Computed values

crystal  symmetry  system  method  result
Co₂ZrSi₂  I4/mmm, tetragonal  uniaxially strained by -3% along [100]  PET-OMat-S (machine-learned potential)  cell volume per atom 13.4 Å^3/atom
PbO₂  I4₁/amd, tetragonal  -  GGA-PBEsol  density of electronic states g(E) within roughly 0.2 eV on either side of the Fermi level 0.536 states/eV per atom; E − E_rutile 63.30 meV/atom
YGaBr₆  Fm3̄m, cubic  -  r2SCAN meta-GGA  electron effective mass m* 0.28 m_e
KNdO₂  R3̄m, rhombohedral  ε_biax = +1% in the (101̄0) plane  MS-PBEl  largest atomic spin magnetic moment 2.649 μB